compound  symmetry  case  functional  remark  result
Si  Fd-3m  slip by 1/2[110] on (001), between atomic planes 1.36 Å apart  PBEsol on r²SCAN geometries  not checked against measurements  unstable stacking fault energy (relaxed only along the normal) 2453 mJ/m²
gaseous BeCl2⁻  -  doublet, anion of: beryllium dichloride  ωB97X-D3(BJ)  -  Hirshfeld charge on the Be atom -0.18 e; Hirshfeld charge on each Cl atom -0.41 e; Hirshfeld spin population on the Be atom 0.83; Hirshfeld spin population on each Cl atom 0.09
a-InGaZnO4 (low density, 5.53 g/cc)  -  interstitial H (charge 0; as H on metal; nearest metals Zn at 1.8 Å, In at 2.2 Å, In at 3.0 Å, Zn at 3.1 Å and Zn at 3.3 Å)  r2SCAN meta-GGA  not checked against measurements; a learned potential made the glass; the structure isn't a minimum in HSE06; this form is never the stable one in HSE06  standard deviation of the whole ESR pattern from In, Ga and H hyperfine splittings 25.2 mT; standard deviation of the whole ESR pattern from In, Ga and H hyperfine splittings (without the nucleus that adds most) 18.8 mT; participation ratio of the spin (as a share of a cell of about 170 atoms) 0.028
amorphous SiO2 with 4.1×10¹⁴ OH/cm²  -  H2O adsorbed on a full inhibitor layer of trimethoxy(propyl)silane (bound by Si(nPr)(OMe)3 + H* → SiC5H13O2* + CH4O; 2.8 per nm²), 1.45 nm² supercell, gas pressure 10 Pa  transition-state theory on ωB97M-V//r²SCAN+rVV10  r2SCAN+rVV10 missed its lab check on layers' densities and losses; one patch of a glass that a learned potential made; the slab has a lower form  log10 of the equilibrium fractional coverage by the intact molecule, ignoring reactions (250 °C) -8.3
the reactant complex of the gas-phase abstraction MoBr4 + H → MoBr3 + HBr  -  quartet  PW6B95-D3(BJ)//ωB97X-D3(BJ)  not checked against measurements  enthalpy at 298 K relative to the separated reactants -36.3 kJ/mol
fourth transition state in the aqueous cleavage of the Si-O bond of Si(OH)2F-OSiH3 (a cluster model of SiO2) by water (helped by NH4⁺)  -  3 further explicit waters, etchant at 1 mol/L, associative path; at this point: Si-O breaks  ωB97M-V/SMD//B3LYP-D4  -  Si-O Wiberg bond order (bond to the leaving group) 0.23; intrinsic atomic orbital charge on the central Si 1.94 e; intrinsic atomic orbital charge on the leaving O -0.86 e
free-standing rutile (P42/mnm) SnO2(110) slab with 4 cation layers  -  2×1 supercell, 2 HCl adsorbed on each surface per 43 Å² cell  r²SCAN+rVV10  not checked against measurements  mean bond length in cation layer 1 (counted from the surface, mean of both faces) 2.101 Å; mean bond length in cation layer 2 (counted from the surface, mean of both faces) 2.061 Å
Ca-substituted polar orthorhombic HfO2 with Ca on 3.12% of cation sites and 1.56% of the O sites vacant to compensate it  -  +2% biaxially strained (111) film, disorder represented by a single Hf31CaO63 SQS, concerted polarization flip along the tetragonal pathway  HSE06 on r²SCAN+rVV10 geometries  the tetragonal structure is no minimum here, so the path may pass by others  theoretical band gap (at the transition state) 5.71 eV
AlN  -  P atom occupying an Al lattice site (P_Al), charge -1, spin 1/2, about Cs symmetry, nucleus: Al with 4 N at 1.87 to 1.90 Å, 5.81 Å from the atom with the most spin, mean of 2 alike  HSE06 hybrid DFT  this charge is never the stable one; rough, as it's sensitive to the k-mesh; the isotropic part lacks core polarization  principal ²⁷Al hyperfine value (smallest in size) 6.23 MHz; principal ²⁷Al hyperfine value (middle in size) 6.52 MHz; principal ²⁷Al hyperfine value (largest in size) 7.04 MHz
amorphous indium-gallium oxide (1:2 In:Ga)  -  Ga atom (neighbours O at 1.82, 1.83 and 1.88 Å; nearest metal Ga at 3.03 Å; 1.87 Å from the defect) with the most spin in its sphere at an O vacancy (charge +1; the missing O was bonded to 2 In and 1 Ga; nearest metals Ga at 1.9 Å, In at 2.1 Å, In at 2.4 Å, Ga at 3.0 Å and Ga at 3.4 Å)  LAK on r²SCAN geometries  not checked against measurements; a learned potential made the glass; the isotropic part lacks core polarization; this form is never the stable one in HSE06  isotropic ⁶⁹Ga hyperfine coupling 977 MHz; principal ⁶⁹Ga hyperfine value (smallest in size) 922 MHz; principal ⁶⁹Ga hyperfine value (middle in size) 927 MHz; principal ⁶⁹Ga hyperfine value (largest in size) 1082 MHz
GaAs (F-43m) with N on 1.56% of the As sites (3.4×10²⁰ cm⁻³)  -  periodic array of neutral dopants, at the undoped r2SCAN lattice, site symmetry -43m  r2SCAN meta-GGA  not checked against measurements  mean nearest-neighbor distance of N 2.083 Å; displacement of N from the lattice site 0.00 Å; mean nearest-neighbor distance of the replaced atom in the undoped host 2.454 Å
O vacancy near the interface of HfO2/SiO2 on Si(001)  -  0.5 Å into the amorphous SiO2 from interface 2, the first interface of SiO2 with HfO2, at a site bonded to 2 Hf + 1 Si, Fermi level at the VBM of Si, against O2 molecules  r2SCAN meta-GGA  one site in one model; the defect moves or rebonds away from this site; not checked against measurements  formation energy (charge +2) 4.45 eV